DFT results

compound  symmetry  case  method  remark  surface energy per unit area [J/m2]
PrAgAl2  R-3m  (01-12) surface  DFT-r2SCAN  -  1.14
Na2Er2B2TeO10  P21/c, No. 14  (011) surface  DFT-r2SCAN  -  0.99
YBiSe3  R3m  (01-18) surface  r2SCAN+rVV10  -  0.55
Y4Pd3Ga16  P4/mmm, No. 123  (101) surface  DFT-r2SCAN  -  1.05
Gd2AsO5  P4/n, No. 85  (110) surface  DFT-r2SCAN  -  1.00
SrZnO2  Pnma, No. 62  (011) surface  r2SCAN+rVV10  -  1.40
Cu2ZnGeTe2S2  Pmn21, No. 31  (120) surface  DFT-r2SCAN  -  0.23
Ba2NbO4  I4/mmm, No. 139  (001) surface  DFT-r2SCAN  -  0.49
PrRuAl4  Pmma, No. 51  (102) surface  DFT-r2SCAN  -  1.48
Sm3CuGeS7  P63, No. 173  (10-10) surface  DFT-r2SCAN  -  0.69
L21 Co2MnGa  -  (110) surface  DFT-r2SCAN  -  2.07
pyrochlore Y2Pt2O7  -  (211) surface  DFT-r2SCAN  may be polar  2.17